compound  space group  system  method  remark  result
Hf2Ga3Si  Fddd, no. 70  -  DFT (LDA)  doubtful: it includes the strain energy of another functional's geometry  formation energy per atom -0.32 eV per atom
BaSrGa4  P2/m, no. 10  -  DFT (r2SCAN)  -  density of electronic states g(E) within roughly 0.2 eV on either side of the Fermi level 0.410 states/eV per atom
C18H10Te4  P-1, no. 2  -  r2SCAN+D3(BJ)-ATM  -  average volume per atom 13.1 Å3/atom
V4Mo3Os2  P-3m1, no. 164  8 GPa  PET-OMat-S (machine-learned potential)  -  average volume per atom 13.9 Å3/atom
Mg3ZnHg2S4Se2  P1, no. 1  -  PET-OMAD-S (machine-learned potential)  -  bulk modulus B0 56 GPa
magnesium nitride chloride  R-3m, no. 166  -  HSE06@PBE  -  calculated band-gap energy 3.74 eV
Ti4ZrC2Se  P-6m2  -  PET-MAD-S 1.6 (machine-learned potential)  -  average volume per atom 14.7 Å3/atom
carbon ditelluride  P42/mnm, no. 136  -  HSE06+D3  -  average volume per atom 40.9 Å3/atom
Hf3Zr2TiCu6  Cmm2, no. 35  cell parameters taken from Hf3Zr2TiAg6  hybrid DFT (HSE06)  -  calculated band-gap energy 0.00 eV
Cs3RbF4  Im-3m, no. 229  -  rev-vdW-DF2  -  calculated minimum direct energy gap 5.921 eV
germanium carbide  P3m1, no. 156  4 GPa  DFT-PBEsol  -  average volume per atom 11.6 Å3/atom
Hf4NiSb  P4/mcc, no. 124  -  SevenNet-0 (machine-learned potential)  -  C44 23.84 GPa; Hill-averaged Poisson ratio 0.413; speed of sound (longitudinal, polycrystalline) 3.630 km s⁻¹; isotropic aggregate VS 1.396 km s⁻¹; Debye temperature from elastic constants 172.9 K
SnZrO3  Amm2, no. 38  +1% isotropic strain within the (010) plane  GLLB-SC  -  harmonic mean of the directional hole effective masses 0.728 mₑ
La2PtAs2  P63/mmc, no. 194  +1.5% isotropic strain within the (0001) plane  DFT (r2SCAN)  -  average volume per atom 25.9 Å3/atom
CsK2Au3Sb2  R-3m, no. 166  -  r2SCAN+D3(BJ)  -  average volume per atom 31.2 Å3/atom
trimanganese dinitride  I4/mmm, no. 139  -1% isotropic strain within the (001) plane  DFT-PBEsol  not the ground state  strain perpendicular to the (001) plane 0.686 %
L12 AgCu3  Pm-3m, no. 221  -  rev-vdW-DF2  -  formation energy per atom 0.08 eV per atom
WVS2Te2  P-6m2, no. 187  spin polarisation off  DFT (r2SCAN)  -  density of electronic states g(E) within roughly 0.4 eV on either side of the Fermi level 0.723 states/eV per atom
LaZrP2  R-3m, no. 166  -  optB88-vdW  -  density of electronic states g(E) within roughly 0.2 eV on either side of the Fermi level 0.427 states/eV per atom; ⟨vF⟩ 5.623 10⁵ m/s
CsPtF6  R-3m, no. 166  under uniaxial strain of -1% in the [1-100] direction  DFT (r2SCAN)  -  average strain perpendicular to the loading direction 0.276 %
Ca3In2O6  I4/mmm, no. 139  3 GPa  r2SCAN-L  -  strong-absorption onset (α = 10 μm⁻¹) 4.139 eV; reflectance (589 nm) 13.71 %; n(589 nm) 2.176; absorption index k at 589 nm 0.004; n(193 nm) 2.351; absorption index k at 193 nm 1.171
Ca2CuF8  C2/m, no. 12  +3% isotropic strain within the (010) plane  AM05  -  largest atomic spin magnetic moment 0.028 μB
Ge2SeTe  P21/m, no. 11  +2.25% shear deformation between [100] and [010]  rev-vdW-DF2  -  strain energy Es 2.134 meV atom⁻¹; σ_shear 1.187 GPa
Co5GaC2  Immm  +0.5% biaxial strain in the (001) plane  hybrid DFT (HSE06)  -  density of electronic states g(E) within roughly 0.4 eV on either side of the Fermi level 0.246 states/eV per atom; spin polarization around the Fermi energy -4.60 %; largest atomic spin magnetic moment 1.988 μB